Q: What does RPBE on rescaled r2SCAN geometries give for the Ru_Mo-H_i pair in molybdenum (Im-3m) (108-atom host supercell) (remark: not checked against measurements; only an order of magnitude, with no vibrational entropy)?
A: The common logarithm of the equilibrium pair formation constant at 100 °C (pairs over the product of unbound solutes, each normalised per host atom, at infinite dilution) is 2.2 and the common logarithm of the equilibrium pair formation constant at 400 °C (pairs over the product of unbound solutes, each normalised per host atom, at infinite dilution) is 1.7.